DFT results

Ga5Ru6Ta [Cmmm] by r2SCAN → heat of formation -0.46 eV/atom